{"compound": "bare Cu(100)", "system": "reaction [C4H9S]* + Ru(tmm)(CO)3 → [C4H9S]Ru(tmm)(CO)2* + CO (Ru(tmm)(CO)3 = tricarbonyl(trimethylenemethane)ruthenium) at a full inhibitor layer of butanethiol (bound by BuSH → C4H9S* + ½ H2; 5.9 per nm²), 1.01 nm² cell, gas at 10 Pa", "method": "transition-state theory on r2SCAN+rVV10", "remark": "not checked against measurements; from a constrained structure, not a true saddle; with estimated vibrations", "log10(A / s⁻¹) for the reaction from the adsorbed state at 250 °C": 12.8, "base-10 logarithm of the unimolecular rate constant from the adsorbed state in s⁻¹ at 250 °C": -48.4}
{"compound": "amorphous HfO₂ with 6.7×10¹⁴ OH/cm²", "system": "reaction Si3H8 → SiH2(SiH3)* + SiH3*, at a gas pressure of 10 Pa, in a 1.19 nm² simulation cell", "method": "transition-state theory on r2SCAN+rVV10", "remark": "this method missed its lab check on sticking probabilities; a higher saddle may lie on the way; a lower path may exist; one patch of a glass that a learned potential made; other bonds change too; with estimated vibrations", "log10(A / s⁻¹) for the reaction from the adsorbed state at 250 °C": 11.0, "base-10 logarithm of the unimolecular rate constant from the adsorbed state in s⁻¹ at 250 °C": 1.2}
{"compound": "bare TiN(100)", "system": "reaction [C2H5O]* + HfCl4 → Cl* + [C2H5O]HfCl3 at a full inhibitor layer of ethanol (bound by EtOH → C2H5O* + ½ H2; 6.7 per nm²), less one molecule per cell,, 1.78 nm² cell, gas at 10 Pa", "method": "transition-state theory on r2SCAN+rVV10", "remark": "not checked against measurements; from a constrained structure, not a true saddle; the constraint may raise the top; the products lie above the transition state; with estimated vibrations", "log10(A / s⁻¹) for the reaction from the adsorbed state at 250 °C": 11.6, "base-10 logarithm of the unimolecular rate constant from the adsorbed state in s⁻¹ at 250 °C": 10.0}
{"compound": "bare Ru(0001)", "system": "reaction [C6H4FN]H* + Ru(EtCp)2 → [C6H4FN]Ru(EtCp)* + EtCpH (Ru(EtCp)2 = bis(ethylcyclopentadienyl)ruthenium) at a full inhibitor layer of FC6H4NH2 (bound by FC6H4NH2 → C6H5NF* + ½ H2; 2.5 per nm²), 1.57 nm² cell, gas at 10 Pa", "method": "transition-state theory on r2SCAN+rVV10", "remark": "not checked against measurements; with estimated vibrations", "log10(A / s⁻¹) for the reaction from the adsorbed state at 250 °C": 12.8, "base-10 logarithm of the unimolecular rate constant from the adsorbed state in s⁻¹ at 250 °C": -11.7}